First-principles data

When a surface Hf atom (bonded to 4 O and 2 F, and to Cl of the adsorbate; 1.0 Å below the adsorbate-free surface's top heavy atom) beside intact adsorbed TiCl4 on fluorinated monoclinic HfO₂(001) surface with 7.6 bridging F atoms per nm² (θ = 0.95 nm⁻²) is calculated with r²SCAN on r²SCAN+rVV10 geometries (remark: one of several forms of this termination; the surface is metastable, as it has a lower form), the Bader charge of Hf (ground state) is 2.65 e and the Bader charge of Hf (with the core hole, counting its charge) is 2.80 e.